Simulation summary

crystal  symmetry  system  functional  volumetric change [%]
Cd2Sn2ZnSe5  R3m  at 1.5 GPa  r2SCAN  -2.197